First-principles data

Calculations on a Ga atom (bonded to 4 O; 3.38 Å from the defect) at an O vacancy (charge 0; the missing O was bonded to 3 Ga; nearest metals Ga at 1.4 Å, Ga at 1.7 Å, Ga at 2.3 Å, Ga at 3.3 Å and Ga at 3.4 Å) in amorphous-phase Ga2O3 with HSE06 on r2SCAN geometries (remark: such values missed their lab check; a learned potential made the glass; includes a lasting rearrangement of the glass; the sign means little, as η is near 1) yield a quadrupole coupling C_Q of ⁷¹Ga of 20.8 MHz.